DFT results

PET-MAD-S 1.6 (machine-learned potential) gives In3BSb4 (space group P4/mmm) a C11 of 77.38 GPa, a C12 of 38.04 GPa, a C13 of 20.57 GPa, a C33 of 79.02 GPa and a C44 of -17.46 GPa.

DFT-r2SCAN predicts that tetragonal niobium tin arsenide (NbSnAs) (space group P4/nmm) (cell parameters taken from NbGeAs) has an average nearest-neighbor distance ⟨d_NN⟩ of 2.597 Å and an average distance from the Sn site to its 8 nearest neighbors of 2.686 Å.

r2SCAN+D4 gives orthorhombic CS₂ (space group Cmce) an atomic volume of 26.1 Å³/atom.

r2SCAN+rVV10 gives orthorhombic intermetallic V₅Fe (space group Cmmm) a computed band gap of 0.00 eV.

MACE-MPA-0 (machine-learned potential) predicts that orthorhombic calcium lutetium copper sulfide (CaLuCuS₃) (space group Cmcm) has a G_VRH of 27.63 GPa, a VRH-averaged elastic modulus E of 71.76 GPa, a Poisson's ratio (Hill) of 0.298, an aggregate compressional wave velocity V_P of 4.309 km/s, a v_t (polycrystal) of 2.309 km/s and an elastic Debye temperature θ_D of 282.8 K.

DFT-HSE06 gives cubic barium nickel oxide (BaNiO₃) (space group Pm3̄m) a computed band gap of 0.00 eV.

rev-vdW-DF2 predicts that monoclinic Bi₃ScS₃Te₃ (space group Pm) has a computed band gap of 0.89 eV.

DFT-HSE06 predicts that anti-CdI2-type Ti₂O has a computed band gap of 0.00 eV.

MACE-MPA-0 (machine-learned potential) predicts that rhombohedral ScZn₂SbO₆ (space group R3) (remark: without LO-TO splitting) has a highest Γ-point phonon frequency of 691 1/cm.

DFT-HSE06 gives trigonal thallium nickel aluminum fluoride (TlNiAlF₆) (space group P312) (biaxially strained by +3.6% in the (0001) plane, cell otherwise fixed) (remark: doubtful: two programs disagree under PBEsol) a computed band gap of 5.90 eV.

MACE-MPA-0 (machine-learned potential) predicts that tetragonal strontium tin magnesium selenide (Sr₂SnMg₂Se₅) (space group I4mm) (remark: without LO-TO splitting) has a highest Γ-point phonon frequency of 253 1/cm.

WC gives KCuH3 (space group I4/mmm) a formation enthalpy of -0.05 eV/atom.